Simulation summary

FeCo2PtN [P4/mmm, tetragonal], ε_biax = +1% in the (001) plane / HSE06 / calculated band gap: 0.0 eV
In2AlN2As [P3m1, trigonal], ε_biax = +1% in the (0001) plane / revTPSS / calculated band gap: 0.0 eV
LaMnCuP2 [F222, orthorhombic] / r2SCAN / calculated band gap: 0.0 eV
PdS2Br6 [P-1] / HSE06 / calculated band gap: 2.1 eV
CdAlPTe [R3m, rhombohedral] / HSE12 / calculated band gap: 1.5 eV
In4AlP3SbAs [P1] / HSE06 / calculated band gap: 0.8 eV
GeTeF6 [R-3, rhombohedral], 5 GPa / HSE06 / calculated band gap: 3.2 eV
TaOBr2I [C2/m, monoclinic] / evGW0@r²SCAN / calculated band gap: 3.3 eV
Ag2Ga3Sn [C2/m, monoclinic] / r2SCAN / calculated band gap: 0.0 eV
In3Ga4Sb3As4 [R3m], at 3 GPa / r2SCAN / calculated band gap: 0.0 eV
Ru2Mo2Si3Ge [P4mm] / HSE06 / calculated band gap: 0.0 eV
Ba3Bi2O7 [I4/mmm, tetragonal], ε_biax = +3% in the (001) plane / HSE06 / calculated band gap: 0.0 eV